Ba2 Cr1 Fe1 O5 (P4/nmm) / r²SCAN+U (remark: the magnetic order is undecided) / net moment: 0.22 μB per atom
Lu1 Mo1 O3 (P-1) / r²SCAN+rVV10 / energy of formation: -2.97 eV per atom
In3 S5 Tl1 (C2/m) / r²SCAN, without spin-orbit coupling, averaged at 300 K, over all directions / mean hole mass: 1.49 mₑ
tellurium(IV) oxide (TeO2) (P2_12_12_1) / r²SCAN+rVV10 / net moment: 0.00 μB per atom
Ge2 Hf2 Sc1 Ti1 (P-4m2) / r2SCAN meta-GGA / energy of formation: -0.69 eV per atom
Mo4O3(PO4)2 (P-1) / r²SCAN+U / density: 5.11 g/cm³ / energy above competing phases: 65 meV/atom
Cr1 O8 Th4 (P-4) / r2SCAN meta-GGA / energy of formation: -3.76 eV per atom
Hf3 O1 (R-3c) / GGA-PBEsol / energy of formation: -1.41 eV per atom
CaCdVO3Te (P21) / r2SCAN meta-GGA (remark: the magnetic order is undecided) / largest atomic moment: 0.74 μB / magnetisation: 0.08 T / lead of parallel spins over the best other order: 0.0 meV per magnetic atom
praseodymium cobaltate (PrCoO3) (Pnma) / r²SCAN+U / energy of formation: -2.48 eV per atom
Cu3 Ir1 O5 (P2_1) / r2SCAN meta-GGA / net moment: 0.00 μB per atom
C3 Sn1 Sr2 (C2/m) / r²SCAN+rVV10 / density: 4.12 g/cm³ / energy above competing phases: 137 meV/atom / cohesive energy: 5.33 eV/atom / states at Fermi level: 0.12 per eV per atom
Cd1 O2 Ra1(112) slab (I4/mcm) / r2SCAN meta-GGA / ionization potential: 4.28 eV
B4 Mn1 W2 (Immm) / r2SCAN meta-GGA / net moment: 0.00 μB per atom
Co12 Mn2 P7 (P-6) / r2SCAN meta-GGA / largest atomic moment: 3.91 μB / magnetisation: 0.64 T / size of the spin polarisation at Fermi level: 31 % / lead of parallel spins over the best other order: 72 meV per magnetic atom
B3 Ba1 C2 N1 (Cmcm) / r2SCAN meta-GGA / density: 3.65 g/cm³ / energy above competing phases: 6 meV/atom / cohesive energy: 6.44 eV/atom / states at Fermi level: 0.03 per eV per atom